Simulation summary

Task: estimate the DFT (PBEsol) result for TiCoCu2 [P4mm, no. 99] (+1% (001) biaxial strain).
Answer: lattice strain perpendicular to the (001) planes -0.799 %

Task: estimate the DFT (PBE) result for NbN [I41md] (-0.75% biaxial strain in the (001) plane).
Answer: lattice strain perpendicular to the (001) planes 0.348 %

Task: estimate the DFT (PBE) result for ThCr2Si2-type BaRu2As2 (-0.75% (001) biaxial strain).
Answer: lattice strain perpendicular to the (001) planes 0.976 %

Q: What does PBE+D3(BJ) give for CdHgBr4 [P-4m2, no. 115] (+1.5% (001) biaxial strain)?
A: The lattice strain perpendicular to the (001) planes is -2.514 %.

Q: What does DFT (PBE) give for RuCoSnAl [P4mm, no. 99] (-2% (001) biaxial strain)?
A: The lattice strain perpendicular to the (001) planes is 1.897 %.

Task: estimate the DFT (PBEsol) result for SrCaRu2O6 [I-42m, no. 121] (+3% (001) biaxial strain).
Answer: lattice strain perpendicular to the (001) planes -4.121 %

Q: What does DFT (PBE) give for Sr2CdAlBi4 [I-4m2, no. 119] (-4.5% (001) biaxial strain)?
A: The lattice strain perpendicular to the (001) planes is 7.109 %.

Task: estimate the DFT (PBE) result for MnFeCo2Pt2Ni2 [P4/mmm] (-1.2% biaxial strain in the (001) plane).
Answer: lattice strain perpendicular to the (001) planes 1.607 %

Q: What does DFT (PBE) give for rutile (TiO2) (+0.75% (001) biaxial strain)?
A: The lattice strain perpendicular to the (001) planes is -0.443 %.

Q: What does DFT (PBEsol) give for ZrO2 [P42/nmc] (-2.4% biaxial strain in the (001) plane)?
A: The lattice strain perpendicular to the (001) planes is 1.186 %.

Q: What does r2SCAN meta-GGA give for Zn2SiO4 [I-42d] (-0.75% biaxial strain in the (001) plane)?
A: The lattice strain perpendicular to the (001) planes is 1.067 %.

Q: What does DFT (PBEsol) give for scheelite-type NaReO4 (+3.6% (001) biaxial strain)?
A: The lattice strain perpendicular to the (001) planes is -2.824 %.